Calculated properties

According to DFT (r2SCAN), an O atom (bonded to 2 In and 2 Ga; to 1 In, 2 Ga and 1 Zn without the defect; 2.46 Å from the defect) at interstitial H (charge -1; as H on metal; nearest metals Zn at 1.7 Å, Ga at 1.8 Å, Ga at 3.0 Å, Zn at 3.3 Å and Ga at 3.3 Å) in amorphous InGaZnO4 (cooled at 3 K/ps) (remark: such values missed their lab check; a learned potential made the glass; usually not the lowest form at this charge; includes a lasting rearrangement of the glass; the sign means little, as η is near 1) has an oxygen-17 quadrupolar coupling C_Q of 3.69 MHz and an EFG asymmetry parameter η of 0.98.